Simulation summary

According to DFT-r2SCAN, Zr4Mn4Si7 (I4/mmm, no. 139) has a formation energy per atom of -0.69 eV atom⁻¹.
According to DFT-r2SCAN, NbPt9Sn2 (P4/mmm, no. 123) has a formation energy per atom of -0.48 eV atom⁻¹.
According to DFT-r2SCAN, Na2Mn2TiSe6 (C2/m, no. 12) has a formation energy per atom of -1.09 eV atom⁻¹.
At the r2SCAN+rVV10 level, Ra2MgP2 (Cmc21, no. 36) shows a formation energy per atom of -1.06 eV atom⁻¹.
According to r2SCAN+U+rVV10, BiFe2I8 (Cm) has a formation energy per atom of -0.34 eV atom⁻¹.
At the DFT-r2SCAN level, AlTi2V2N3 (P63/mmc, no. 194) shows a formation energy per atom of -1.43 eV atom⁻¹.
At the r2SCAN+rVV10 level, SrMgSb2 (I4/mmm, no. 139) shows a formation energy per atom of -0.86 eV atom⁻¹.
According to DFT-r2SCAN, Zr2VMo3 (R-3m) has a formation energy per atom of -0.13 eV atom⁻¹.
At the r2SCAN+rVV10 level, Tl2HfO3 (P21/m, no. 11) shows a formation energy per atom of -2.21 eV atom⁻¹.
According to DFT-r2SCAN, Mn2Pd7Cu2 (Imm2) has a formation energy per atom of -0.21 eV atom⁻¹.
At the DFT-r2SCAN level, Ru2HfGa (Fm-3m, no. 225) shows a formation energy per atom of -0.64 eV atom⁻¹.
At the DFT-r2SCAN level, CuMgF5 (P21/c, no. 14) shows a formation energy per atom of -2.53 eV atom⁻¹.